Calculated properties

Compound & Symmetry & Case & Method & Maximum host-atom displacement Δr$_{max}$ [angstrom] \\
\hline
CuRh$_2$Zr & P4/mmm & neutral interstitial C, 32 atoms per supercell & r²SCAN & 0.130 \\